First-principles data

LaRuAl3 (P63/mmc) / DFT (r2SCAN) / Vzz at the Ru nucleus: -2.93 ×10²¹ V/m² / EFG asymmetry parameter η at the Ru site: 0.00 / magnitude of the Ru quadrupole coupling constant: 32.6 MHz / position of the highest-frequency peak in the ruthenium NQR spectrum: 9.77 MHz
trigonal AmFr3Sb2O6 (#164) / DFT (r2SCAN) / total magnetic moment per atom: 0.50 Bohr magnetons per atom
monoclinic C13H13N (#4) / r2SCAN+rVV10 / electron density-of-states effective mass: 16 m₀ / NC (300 K): 1.7e+21 cm⁻³ / E_CB2 − E_CB1: 0.00 eV / hole effective mass: 7.1 m₀ / hole density-of-states effective mass: 9.4 m₀ / valence band effective density of states Nv at room temperature: 7.2e+20 cm⁻³
TiNi3-type ThPd3 (P63/mmc) / DFT (r2SCAN) / average Bader volume per Th atom: 19.2 Å³ / average Bader volume per Pd atom: 18.3 Å³